AlGa2InO8Zn2 (C2/m) | PBE | electron effective mass m* 0.23 m_e
Na6O2BrCl (Fm-3m) | LDA | electron effective mass m* 0.31 m_e
Al5As2In3P2Sb4 (Cm) | PBE+D3 | electron effective mass m* 0.10 m_e
MgZn3Se4 (P-43m) | PBE | electron effective mass m* 0.12 m_e